Calculated properties

Calculations on the neutral carbon self-interstitial (Cᵢ) in PdK₂C₂ (P3̄m1, #164) (30-atom supercell, referenced to the pure elements) with DFT-PBE (remark: doubtful: it includes the strain energy of another functional's geometry) yield an energy of formation of 3.16 eV.
Calculations on a neutral S vacancy in PbS2 (I4/mcm) (24-atom cell, S-rich) with PET-OMAD-S (machine-learned potential) yield an energy of formation of 0.59 eV.